With r²SCAN, we obtain for the (01-15) surface of MoB3 (R-3m) an E_surf of 3.26 J m-2.
With r²SCAN, we obtain for hexagonal Cu3Si (P63/mmc) a G of 62 GPa and a tensile modulus of 166 GPa.